First-principles data

Formula	System	Method	Remark	Result
loss of one H atom from adsorbed CH3C(CH2)CH2 to the Mo(110) surface, leaving CH3C(CH)CH2* and H*	-	r2SCAN+rVV10//rev-vdW-DF2	the same calculation in rev-vdW-DF2 missed its lab check	energy barrier for the surface reaction from the adsorbed initial state 0.57 eV
reaction Ru(EtCp)(dmpd)* → Ru(cyclo[C(CHCH3)CHCHCHCH])(dmpd)* + H* on Ru(0001) precovered with 5.0 H per nm²	1.59 nm² cell, dmpd: 2,4-dimethylpentadienyl	rev-vdW-DF2	this method missed its lab check on clean surfaces' barriers; the search may have missed a lower arrangement of the layer	energy barrier for the surface reaction from the adsorbed initial state 0.31 eV; transition-state energy relative to that on the clean surface, both referenced to the gas phase 0.06 eV
loss of one H atom from adsorbed CH3CH2CHC to the Rh(111) surface, leaving CH3CHCHC* and H*	-	RPBE//rev-vdW-DF2	-	energy barrier for the surface reaction from the adsorbed initial state 0.90 eV